compound; symmetry; system; functional; remark; result
diamond cubic Si; Fd-3m; Fe on Si's site; DD-RSH-CAM; -; "d_min(Fe–Si), q = 0 2.42 Å; displacement of Fe from the lattice site in charge state 0 0.04 Å; d_min(Fe–Si), q = -1 2.41 Å; displacement of Fe from the lattice site in charge state -1 0.06 Å"
Si2Cl6/hydroxylated m-ZrO2(-111), bridging OH density 4.5 nm⁻²; -; associative (non-dissociative) adsorption at 0.75 nm⁻²; r2SCAN+rVV10; "partly dissociated, with a bond stretched by over 18%; a bond of the surface opens"; "adsorbate charge state from Bader charge analysis (net charge, electron gain negative) 0.08 e; ΔE_vac on adsorption 1.16 eV"
Ru(EtCp)2 adsorbed on bare amorphous InGaZnO4; -; associative (non-dissociative) adsorption at 0.86 nm⁻²; rev-vdW-DF2//r2SCAN+rVV10; "not checked against measurements; one small patch, and a learned potential made the glass; a bond of the surface opens"; adsorption energy, negative when adsorption is favourable -1.50 eV
Si3N4 on the polar planes of GaN; -; "N atom (bonded to 1 Si at 1.75 Å and 3 Ga at 1.93 to 2.02 Å; 0.8 Å into the GaN from the interface at the N face (000-1) of GaN) in a stack"; HSE06 ΔSCF; "atoms' shifts narrowly missed their lab check; one small model of the interface"; N 1s core-electron binding energy shift (ΔCEBE), with the GaN interior average set to zero 0.51 eV